Calculated properties

HSE06 run on RbICl2 (space group P63/mmc), on the lattice of KICl2 finished: calculated band gap = 3.4 eV
HSE06 run on Ga2S2Te (space group I41md), uniaxial ε_[100] = +3%, ε⊥ = 0 finished: calculated band gap = 3.0 eV